DFT results

At the transition-state theory on optB88-vdW//r2SCAN+rVV10 (no better than guessing on published processes) level, the initial uptake of bis(ethylcyclopentadienyl)ruthenium after the inhibitor N,N-dimethylaniline (100 Pa; a layer with a one-molecule gap in each cell wherever it stays) on bare Ru(0001) versus methylated amorphous SiO2 (a model of SiOCH), with 2.8 Si-CH3 and 1.4 OH per nm² (precursor at 10 Pa) (remark: r2SCAN+rVV10 missed its lab check on sticking probabilities; first steps on ideal surfaces, not a film's selectivity; one patch of a glass that a learned potential made; the limits are for a further step that takes 1 s or no time; the slab may have a lower form; this approach missed its lab check on selectivity; uptake on Ru(0001) is rough; uptake on SiOCH may be too high) shows a lower limit of log10 of the uptake rate on Ru(0001) over that on SiOCH (150 °C) of 14.4 and a upper limit of log10 of the uptake rate on Ru(0001) over that on SiOCH (150 °C) of 18.1.